DFT results

compound & space group & system & theory & remark & result \\
\hline
monoclinic ZrO$_2$ & P2$_1$/c, no. 14 & fluorine-fluorine pair (F$_{O}$–F$_{i}$), charge +1, spin 1/2, on the O site with 3 Zr at a mean 2.09 Å, about C1 symmetry, nucleus: F with 3 Zr at 2.23 to 2.25 Å, 1 F at 2.24 Å and 3 O at 2.44 to 2.54 Å, part of the defect, 3.53 Å from the atom with the most spin & r2SCAN on HSE06 geometries & in a test radical the isotropic part was over 25% off the all-electron value & isotropic ¹⁹F hyperfine coupling a -1.99 MHz; axial ¹⁹F hyperfine coupling b (A∥ = a + 2b) 2.58 MHz \\
bixbyite Y$_2$O$_3$ & - & fluorine-vacancy pair (F$_{O}$–V$_{Y}$), charge -1, spin 1/2, on the Y site with 6 O at a mean 2.28 Å, about C1 symmetry, nucleus: F with 3 Y at 2.26 to 2.41 Å, part of the defect, 5.05 Å from the atom with the most spin & r2SCAN on HSE06 geometries & this charge is never the stable one; in a test radical the isotropic part was over 25% off the all-electron value & isotropic ¹⁹F hyperfine coupling a 0.13 MHz; axial ¹⁹F hyperfine coupling b (A∥ = a + 2b) 0.50 MHz \\
HfZrO4 & Pc & F on O's site next to F on O's site, polar orthorhombic phase, Hf and Zr in alternate (001) planes, charge -1, spin 1/2, on the O site with 1 Hf and 2 Zr at a mean 2.11 Å and the O site with 1 Hf and 2 Zr at a mean 2.11 Å, about C1 symmetry, nucleus: F with 1 Hf at 2.19 Å, 2 Zr at 2.20 to 2.34 Å and 1 O at 2.49 Å, part of the defect, 2.2 Å from the atom with the most spin & r2SCAN on HSE06 geometries & this charge is never the stable one; in a test radical the isotropic part was over 25% off the all-electron value & isotropic ¹⁹F hyperfine coupling a 64.7 MHz; axial ¹⁹F hyperfine coupling b (A∥ = a + 2b) 32.1 MHz \\
4H-SiC & P6$_3$mc, no. 186 & defect pair of a vanadium substitutional on silicon and a fluorine interstitial defect, 4H polytype, charge +1, spin 1/2, on the quasi-cubic site of Si, about C1 symmetry, nucleus: F with 1 C at 1.44 Å and 1 V at 1.85 Å, part of the defect, 1.85 Å from the atom with the most spin & PBEsol on HSE06 geometries & in a test radical the isotropic part was over 25% off the all-electron value & isotropic ¹⁹F hyperfine coupling a 29.5 MHz; axial ¹⁹F hyperfine coupling b (A∥ = a + 2b) 11.9 MHz \\
anatase TiO$_2$ & I4$_1$/amd, no. 141 & fluorine-nitrogen pair (F$_{O}$–N$_{O}$), charge +1, spin 1/2, about Cs symmetry, nucleus: F with 3 Ti at 2.05 to 2.26 Å, part of the defect, 2.54 Å from the atom with the most spin & HSE06 & this charge is never the stable one; in a test radical the isotropic part was over 25% off the all-electron value & isotropic ¹⁹F hyperfine coupling a -9.21 MHz; axial ¹⁹F hyperfine coupling b (A∥ = a + 2b) -4.37 MHz \\
α-Al$_2$O$_3$ & R-3c, no. 167 & fluorine-lanthanum pair (F$_{O}$–La$_{Al}$), charge 0, spin 1/2, about C1 symmetry, nucleus: F with 1 Al at 1.75 Å and 1 La at 2.22 Å, part of the defect, 2.72 Å from the atom with the most spin & DD-PBE0 on HSE06 geometries & this charge is never the stable one & isotropic ¹⁹F hyperfine coupling a 604 MHz; axial ¹⁹F hyperfine coupling b (A∥ = a + 2b) 109 MHz; net spin on the atom (in its Voronoi cell) 0.127 electrons \\
zircon-type HfSiO$_4$ & - & fluorine-yttrium pair (F$_{O}$–Y$_{Hf}$), charge -1, spin 1/2, about Cs symmetry, nucleus: F with 1 Si at 1.95 Å, 1 Hf at 2.34 Å and 1 Y at 2.34 Å, part of the defect, 1.95 Å from the atom with the most spin & HSE06 & this charge is never the stable one; in a test radical the isotropic part was over 25% off the all-electron value & isotropic ¹⁹F hyperfine coupling a -4.14 MHz; axial ¹⁹F hyperfine coupling b (A∥ = a + 2b) 1.55 MHz \\
zircon (ZrSiO$_4$) & - & fluorine-vacancy pair (F$_{O}$–V$_{O}$), charge 0, spin 1/2, about Cs symmetry, nucleus: F with 2 Zr at 2.09 to 2.28 Å and 1 Si at 2.33 Å, part of the defect, 2.33 Å from the atom with the most spin & HSE06 & this charge is never the stable one; in a test radical the isotropic part was over 25% off the all-electron value & isotropic ¹⁹F hyperfine coupling a 393 MHz; axial ¹⁹F hyperfine coupling b (A∥ = a + 2b) 46.3 MHz \\